DFT results

Within HSE, cubic NaO3Cl (001) (film 9.9 angstroms in thickness) is found to have a mean distance to the nearest neighbour of 1.658 Å, a distance between the film's outermost nuclei of 8.929 Å and a shortest distance between two atoms of 1.464 Å.
Within HSE, FrPbBi (010) (space group Imm2, orthorhombic) (film 7.2 angstroms in thickness) is found to have a mean distance to the nearest neighbour of 3.408 Å, a distance between the film's outermost nuclei of 6.189 Å and a shortest distance between two atoms of 3.023 Å.
Ta2WMo (110) (space group P4/mmm, tetragonal) (film 9.1 angstroms in thickness) was studied in r²SCAN, where its mean distance to the nearest neighbour equals 2.741 Å, its distance between the film's outermost nuclei equals 6.815 Å and its shortest distance between two atoms equals 2.730 Å.
Within GGA-PBEsol, a (100) film of Co3Pt2Ni4 (about 11 Å thick (on the ordered crystal's own axes), with Cu for the outermost Ni) is found to have a mean distance to the nearest neighbour of 2.453 Å, a height between the outermost atoms of 10.13 Å and a distance from a replaced site to the nearest atom of the rest of the film of 2.509 Å.
Within r²SCAN, Rb2NiS2 (100) (space group Immm, orthorhombic) (film 10.3 angstroms in thickness) is found to have a mean distance to the nearest neighbour of 2.571 Å, a distance between the film's outermost nuclei of 9.407 Å and a shortest distance between two atoms of 2.034 Å.
Within r²SCAN, the (10-10) surface of Sc3IrGa5 (space group P-62m) (11.4 Å film) is found to have a mean distance to the nearest neighbour of 2.611 Å, a distance between the film's outermost nuclei of 10.20 Å and a shortest distance between two atoms of 2.549 Å.
Within r²SCAN, TiAlN (100) (space group I-4m2, tetragonal) (film 4.2 angstroms in thickness) is found to have a mean distance to the nearest neighbour of 1.984 Å, a distance between the film's outermost nuclei of 2.476 Å and a shortest distance between two atoms of 1.968 Å.
Within GGA-PBEsol, a (001) slab of VPt3 (approximately 9 Å in thickness, {0001}-oriented in the parent hexagonal frame, nickel in place of the outermost platinum) is found to have a mean distance to the nearest neighbour of 2.454 Å, a height between the outermost atoms of 6.232 Å and a distance from a replaced site to the nearest atom of the rest of the film of 2.407 Å.
PdAu4Ag4 (001) (space group I4/mmm, tetragonal) (film 6.0 angstroms in thickness) was studied in r²SCAN, where its mean distance to the nearest neighbour equals 2.835 Å, its distance between the film's outermost nuclei equals 4.114 Å and its shortest distance between two atoms equals 2.772 Å.
Ti3MoAl2 (10-10) (space group P-3m1, trigonal) (film 3.9 angstroms in thickness) was studied in r²SCAN, where its mean distance to the nearest neighbour equals 2.647 Å, its distance between the film's outermost nuclei equals 2.488 Å and its shortest distance between two atoms equals 2.623 Å.
Within r2SCAN+D3(BJ), a sheet of PdTeI2 (space group P21/m) (1 layer) is found to have a mean distance to the nearest neighbour of 2.789 Å, a height between the outermost atoms of 7.287 Å, a lattice constant a of 4.012 Å and a lattice constant b of 7.004 Å.
The (010) surface of CdHgZn3Te5 (space group Cm) (6.6 Å film) was studied in HSE, where its mean distance to the nearest neighbour equals 2.656 Å, its distance between the film's outermost nuclei equals 4.943 Å and its shortest distance between two atoms equals 2.593 Å.
Within r²SCAN, Au5Ag6Cu (001) (space group Immm, orthorhombic) (film 6.0 angstroms in thickness) is found to have a mean distance to the nearest neighbour of 2.800 Å, a distance between the film's outermost nuclei of 4.057 Å and a shortest distance between two atoms of 2.706 Å.
Within r²SCAN, SrIrCoSi2 (100) (space group I-4m2, tetragonal) (film 4.0 angstroms in thickness) is found to have a mean distance to the nearest neighbour of 2.442 Å, a distance between the film's outermost nuclei of 2.326 Å and a shortest distance between two atoms of 2.289 Å.
Within HSE06+D3, a sheet of TiSn2S2Se4 (space group C2/m) (2 layers) is found to have a mean distance to the nearest neighbour of 2.568 Å, a height between the outermost atoms of 9.403 Å and a mean spacing of the layers of 6.288 Å.
Within r²SCAN, the (001) surface of Rh2ZnIn5 (space group P42/m) (3.6 Å film) is found to have a mean distance to the nearest neighbour of 2.650 Å, a distance between the film's outermost nuclei of 3.259 Å and a shortest distance between two atoms of 2.613 Å.